Computed values

* Mg2La3Cd (space group Amm2): BLYP (remark: doubtful: it includes the strain energy of another functional's geometry) E_mix (ref. MgLa2 and MgCd2, both I4/mmm) -55.91 meV atom⁻¹